Calculated properties

Q: What does r²SCAN, against HSE06's band edges give for Cr on Sn's site in ZnIn2SnP4 (space group I-42m)?
A: The defect's acceptor level, above the valence-band top is 0.90 eV, the defect's deepest level, from the nearer band edge is 0.55 eV, the peak of the defect's emission is 0.73 eV and the defect's classical barrier to capture is 0.73 eV.

Q: What does r2SCAN give for ZnZrN$_2$ (space group Pna2$_1$, no. 33)?
A: The bulk modulus is 143 GPa.

Task: estimate the r²SCAN+rVV10 result for SrInF$_5$ (space group C2/c, no. 15).
Answer: bulk modulus 99 GPa

Task: estimate the r²SCAN+rVV10 result for hexagonal YGaO3 (space group P63cm).
Answer: density 5.61 g/cm³, energy above competing phases 37 meV/atom and cohesive energy 6.21 eV/atom

Q: What does r2SCAN give for Ga2GeTe (space group I-42d)?
A: The elongation of the equilibrium shape is 1.05, the flatness of the equilibrium shape is 1, the share of the equilibrium shape on its main form of face is 33.9 %, the mean surface energy of the equilibrium shape is 0.63 J/m² and the sphericity of the equilibrium shape is 0.96.

Q: What does HSE06 give for SrZr$_2$O$_5$ (space group Pnma, no. 62)?
A: The volume is 14.9 Å³ per atom.

Task: estimate the r2SCAN result for Sc$_3$SeS$_3$ (space group I4$_1$32, no. 214).
Answer: shear modulus 44 GPa and Young's modulus 110 GPa

Q: What does DD-r²SCANH give for Mg$_6$TiO$_8$ (space group Fm$\bar{3}$m, no. 225)?
A: The excess of the least direct gap over the band gap by DD-r2SCANH is 0.03 eV.